First-principles data

Q: What does PET-OMat-S+D3(BJ) (machine-learned potential) give for Cd4SeS2Te [Pm]?
A: The G_H is 13.36 GPa, the Hill Young's modulus E_H is 36.86 GPa, the ω_max(Γ) of the simulation cell is 270.3 cm^-1, the Cd4Se3Te–Cd4S3Te mixing energy (Pm endmembers as reference) is -3.131 meV/atom, the Poisson's ratio (Voigt–Reuss–Hill average) is 0.379 and the speed of sound (longitudinal, polycrystalline) is 3.605 km s⁻¹.

Q: What does DFT-PBEsol give for Cu4Zn2Sn2Se7S [P1]?
A: The G_H is 25.71 GPa, the Hill Young's modulus E_H is 68.36 GPa, the ω_max(Γ) of the simulation cell is 304.4 cm^-1, the Cu2ZnSnS4–Cu2ZnSnSe4 mixing energy (Pmn21 endmembers as reference) is 2.566 meV/atom, the Poisson's ratio (Voigt–Reuss–Hill average) is 0.329 and the speed of sound (longitudinal, polycrystalline) is 4.232 km s⁻¹.

Q: What does MACE-MPA-0 (machine-learned potential) give for NbW6 [R-3m]?
A: The G_H is 139.7 GPa, the Hill Young's modulus E_H is 370.1 GPa, the second-order elastic constant C11 is 531.8 GPa, the second-order elastic constant C12 is 256.0 GPa, the second-order elastic constant C13 is 270.5 GPa and the second-order elastic constant C33 is 508.7 GPa.

Task: estimate the PET-OMat-S (machine-learned potential) result for Mg3Si2 [P4/mbm].
Answer: G_H 29.77 GPa, Hill Young's modulus E_H 76.72 GPa, second-order elastic constant C11 105.6 GPa, second-order elastic constant C12 56.78 GPa, second-order elastic constant C13 31.18 GPa and second-order elastic constant C33 99.00 GPa

Q: What does DFT-PBEsol give for Zr5Sn3O16 [P1]?
A: The G_H is 95.95 GPa, the Hill Young's modulus E_H is 250.2 GPa, the ω_max(Γ) of the simulation cell is 747.7 cm^-1, the ZrO2–SnO2 mixing energy (Pbca endmembers as reference) is 14.38 meV/atom, the Poisson's ratio (Voigt–Reuss–Hill average) is 0.304 and the speed of sound (longitudinal, polycrystalline) is 7.157 km s⁻¹.

Task: estimate the PET-OMat-S (machine-learned potential) result for TaTiN2 [Cmc21].
Answer: G_H 201.0 GPa, Hill Young's modulus E_H 492.3 GPa, Poisson's ratio (Voigt–Reuss–Hill average) 0.224, speed of sound (longitudinal, polycrystalline) 7.413 km s⁻¹, transverse elastic wave velocity in the polycrystal 4.419 km s⁻¹ and Debye temperature from elastic constants 668.1 K

Q: What does DFT-PBEsol give for SrMg3SnN4 [Cm]?
A: The G_H is 48.00 GPa, the Hill Young's modulus E_H is 124.3 GPa, the Poisson's ratio (Voigt–Reuss–Hill average) is 0.294, the speed of sound (longitudinal, polycrystalline) is 6.120 km s⁻¹ and the transverse elastic wave velocity in the polycrystal is 3.303 km s⁻¹.

Q: What does PET-OMAD-S (machine-learned potential) give for Ga2AlBSb4 [I-42m]?
A: The G_H is 30.64 GPa, the Hill Young's modulus E_H is 78.09 GPa, the second-order elastic constant C11 is 87.76 GPa, the second-order elastic constant C12 is 41.20 GPa, the second-order elastic constant C13 is 44.78 GPa and the second-order elastic constant C33 is 82.07 GPa.